First-principles data

[HISS] V_O defect in the vicinity of the interface between a-Al2O3 and the (11-20) surface of ZnO, 0.5 Å into the ZnO from interface 1 (remark: one site in one model; a metastable level in HSE06; the same calculation in HSE06 missed its lab check): Et − Ev (+2/+1), ZnO = 2.92 eV, Et − Ev (+1/0), ZnO = 2.56 eV